First-principles data

## NbPd [P4/mmm]
PET-MAD-S 1.6 (machine-learned potential) results
formation energy: -0.33 eV/atom

## KAuGa2Te4 [I-4]
GGA-PBEsol results
formation energy: -0.29 eV/atom

## MgMoF6 [C2/m]
DFT-LDA results
remark: doubtful: it includes the strain energy of another functional's geometry
formation energy: -2.95 eV/atom

## monoclinic ZrWMoS6 [Cm], 2D sheet, 1 ML
rVV10 results
formation energy: -0.97 eV/atom

## monoclinic Ge4BiSb3S4Te6 [Cm]
rev-vdW-DF2 results
formation energy: -0.15 eV/atom

## BaSrMg5Ag5 [Pmmm]
BEEF-vdW results
formation energy: -0.22 eV/atom

## tetragonal Y5SbBi4 [I4/m]
MACE-MPA-0 (machine-learned potential) results
formation energy: -0.96 eV/atom

## tetragonal WNi2Cu [P4/mmm]
GGA-PBEsol results
formation energy: -0.01 eV/atom

## tetragonal CoCu2Al2 [I4mm]
vdW-DF2 results
remark: doubtful: it includes the strain energy of another functional's geometry
formation energy: -0.17 eV/atom

## Ag5Sn [R32]
r2SCAN+SOC results
remark: doubtful: it includes the strain energy of another functional's geometry
formation energy: 0.01 eV/atom

## cementite-type Cr3C
r2SCAN+rVV10 results
formation energy: 0.07 eV/atom

## Rh2PdZn3 [P4/mmm]
SOGGA results
remark: doubtful: it includes the strain energy of another functional's geometry
formation energy: -0.45 eV/atom

## monoclinic Hf3Ti2S5Se5 [Cm]
r2SCAN meta-GGA results
remark: doubtful: it includes the strain energy of another functional's geometry
formation energy: -1.56 eV/atom

## trigonal Ti2SnO6 [P-31m]
HSE06 hybrid DFT results
formation energy: -2.65 eV/atom

## tetragonal RhGaO4 [I41md]
SevenNet-l3i5 (machine-learned potential) results
formation energy: -1.02 eV/atom

## trigonal Hf4Se7Te [P3m1]
r2SCAN+D3(BJ) results
formation energy: -1.49 eV/atom